crystal, case, theory, remark, mean length of the stretching bonds [Å]
a-SiO₂ (4.1 OH/nm²), "band of the antisymmetric Si-O stretch of OH bonded to Si (mixed with the bend of OH bonded to Si; one mode per cell) at the reacting site before the step O-H* + SiMe3Cl → O-SiMe3* + HCl, 1.5 nm² cell", PBEsol, "one small patch, and a learned potential made the glass", 1.620